When the (100) surface of NaNpCO5 [Pmn21] (7.3 Å film) is calculated with MACE-MPA-0 (machine-learned potential), the γ_surf is 0.8 J/m2.
We ran HSE on Ti2Ag3 [No. 129] (remark: doubtful: it includes the strain energy of another functional's geometry) and found that its formation energy is 0.0 eV atom⁻¹.
When Mg2MnCl6 [No. 12] is calculated with HISS, the net magnetization is 0.6 μB per atom.
We ran HSE12s on the (11-20) face of HfZrBiSb [No. 164] (4.1 Å thick film) and found that its work function φ is 4.5 eV.